formula & symmetry & method & remark & Ge₃Si₃N₈–Hf₃Si₃N₈ mixing energy (Pm endmembers as reference) [meV/atom] \\
\hline
monoclinic HfGe₂Si₃N₈ & Pm & PET-OMat-S (machine-learned potential) & doubtful: the cell and its end members may not have kept one structure & 51.03 \\